Calculated properties

- reactant complex of the gas-phase reaction Hf(CH3O)3Cp + SiH(NH2)3 → HfH(CH3O)3 + Si(NH2)3(cyclo[CHCHCHCHCH]), singlet; second reactant: a molecular model of a hydride on nitride; surface modeled: silicon nitride: ωB97X-D3(BJ) entropy minus the summed entropies of the isolated reactants, all at 1 bar and 298 K -222.0 J/(mol K), bond length d_Hf–N of the additional bond between the two reacting species 2.32 Å, MBO(Hf–N) for the additional bond between reactants 1 and 2 0.47, bond length d_O–Si of the additional bond between the two reacting species 2.02 Å, MBO(O–Si) for the additional bond between reactants 1 and 2 0.42, sum of Hirshfeld charges on the atoms of the first reactant 0.03 e
- gas-phase complex formed between IrF6 and (CH3)3CNH2 before protolysis releases HF and leaves Ir((CH3)3CNH)F5, total spin 3/2: ωB97X-D3(BJ) entropy minus the summed entropies of the isolated reactants, all at 1 bar and 298 K -127.9 J/(mol K), sum of Hirshfeld charges on the atoms of the first reactant -0.65 e, sum of atomic spin populations over the first reactant 2.05
- reactant complex of the gas-phase oxidative addition Ru(Me-amd)2(CO) + HCl → RuH(Me-amd)2Cl(CO), singlet; Me-amd: N,N'-dimethylacetamidinate: ωB97X-D3(BJ) entropy minus the summed entropies of the isolated reactants, all at 1 bar and 298 K -141.9 J/(mol K), sum of Hirshfeld charges on the atoms of the first reactant -0.18 e
- intermediate of the gas-phase oxidative addition RhCp + H2 → RhH2Cp, triplet spin state, new bonds formed and old bonds not yet broken: ωB97X-D3(BJ) entropy minus the summed entropies of the isolated reactants, all at 1 bar and 298 K -83.4 J/(mol K), sum of Hirshfeld charges on the atoms of the first reactant 0.00 e, sum of atomic spin populations over the first reactant 1.93
- reactant complex of the gas-phase insertion Pt(CH3)2(cod) + SiCl2 → Pt(SiCl2CH3)(CH3)(cod), singlet; cod: 1,5-cyclooctadiene: ωB97X-D3(BJ) entropy minus the summed entropies of the isolated reactants, all at 1 bar and 298 K -175.8 J/(mol K), sum of Hirshfeld charges on the atoms of the first reactant 0.24 e
- product complex of the gas-phase protolysis Al(N(CH3)2)3 + HI → Al(N(CH3)2)2I + HN(CH3)2, spin singlet: ωB97X-D3(BJ) entropy minus the summed entropies of the isolated reactants, all at 1 bar and 298 K -137.4 J/(mol K), sum of Hirshfeld charges on the atoms of the first reactant 0.11 e
- complex formed between HfCl4 and SiH3 prior to the gas-phase abstraction yielding HfCl3 and SiH3Cl, calculated as a doublet: ωB97X-D3(BJ) entropy minus the summed entropies of the isolated reactants, all at 1 bar and 298 K -133.1 J/(mol K), bond length d_Hf–Si of the additional bond between the two reacting species 3.02 Å, MBO(Hf–Si) for the additional bond between reactants 1 and 2 0.33, sum of Hirshfeld charges on the atoms of the first reactant -0.08 e, sum of atomic spin populations over the first reactant 0.36
- gas-phase adduct of SiHCl3 with N2H4 preceding protonolysis to SiHCl2NHNH2 and HCl, spin singlet: ωB97X-D3(BJ) entropy minus the summed entropies of the isolated reactants, all at 1 bar and 298 K -166.4 J/(mol K), sum of Hirshfeld charges on the atoms of the first reactant -0.28 e
- intermediate minimum on the potential energy surface for the gas-phase oxidative addition RhCl3 + H2 → RhH2Cl3, on the singlet surface, new bonds made with the old ones still present: ωB97X-D3(BJ) (remark: a ground state's spin is unsure) entropy minus the summed entropies of the isolated reactants, all at 1 bar and 298 K -109.0 J/(mol K)
- intermediate in the gas-phase ligand-exchange reaction SiF4 + Al(CH3)2Cl → SiClF3 + Al(CH3)2F, on the singlet surface, new bonds made with the old ones still present: ωB97X-D3(BJ) entropy minus the summed entropies of the isolated reactants, all at 1 bar and 298 K -160.5 J/(mol K), sum of Hirshfeld charges on the atoms of the first reactant -0.20 e
- the reactant complex of the gas-phase reaction MoH2Cp2 + Si(OH)4 → MoH2(OSi(OH)3)Cp + CpH, singlet; second reactant: a molecular model of a silanol, in a model with no Si-H; surface modeled: silica: ωB97X-D3(BJ) entropy minus the summed entropies of the isolated reactants, all at 1 bar and 298 K -156.9 J/(mol K), sum of Hirshfeld charges on the atoms of the first reactant 0.07 e
- product complex of the gas-phase ligand exchange Ir(acac)(CO)2 + SiH2Cl2 → IrCl(CO)2 + SiH2ClOC(CH3)(CHC(CH3)(O)), singlet; acac: acetylacetonate: ωB97X-D3(BJ) entropy minus the summed entropies of the isolated reactants, all at 1 bar and 298 K -165.0 J/(mol K), bond length d_Ir–Cl of the additional bond between the two reacting species 2.42 Å, MBO(Ir–Cl) for the additional bond between reactants 1 and 2 0.45, sum of Hirshfeld charges on the atoms of the first reactant 0.16 e
- product complex (PC) for Rh(CH2CHCH2)3 + HCOOH → Rh(CH2CHCH2)2(HCOO) + CH3CHCH2 (protolysis, gas phase), spin singlet: ωB97X-D3(BJ) entropy minus the summed entropies of the isolated reactants, all at 1 bar and 298 K -135.9 J/(mol K), sum of Hirshfeld charges on the atoms of the first reactant 0.34 e
- product complex of the gas-phase ligand exchange Ni(CH2CHCH2)Cp + AlH3 → NiH(CH2CHCH2) + AlH2Cp, spin singlet: ωB97X-D3(BJ) entropy minus the summed entropies of the isolated reactants, all at 1 bar and 298 K -139.1 J/(mol K), bond length d_Ni–Al of the additional bond between the two reacting species 2.36 Å, MBO(Ni–Al) for the additional bond between reactants 1 and 2 0.47, bond length d_Ni–H of the additional bond between the two reacting species 1.54 Å, MBO(Ni–H) for the additional bond between reactants 1 and 2 0.48, sum of Hirshfeld charges on the atoms of the first reactant -0.03 e
- post-reaction complex of the ligand exchange TaF5 + AlI3 → TaF4I + AlFI2 in the gas phase, spin singlet: ωB97X-D3(BJ) entropy minus the summed entropies of the isolated reactants, all at 1 bar and 298 K -176.2 J/(mol K), bond length d_F–Al of the additional bond between the two reacting species 1.81 Å, MBO(F–Al) for the additional bond between reactants 1 and 2 0.62, sum of Hirshfeld charges on the atoms of the first reactant -0.10 e
- intermediate in the gas-phase ligand-exchange reaction ReCl5 + AlH3 → ReHCl4 + AlH2Cl, triplet, with both the old and the new bonds, off the path: ωB97X-D3(BJ) entropy minus the summed entropies of the isolated reactants, all at 1 bar and 298 K -144.0 J/(mol K), bond length d_Re–Al of the additional bond between the two reacting species 2.93 Å, MBO(Re–Al) for the additional bond between reactants 1 and 2 0.22, sum of Hirshfeld charges on the atoms of the first reactant 0.01 e, sum of atomic spin populations over the first reactant 1.98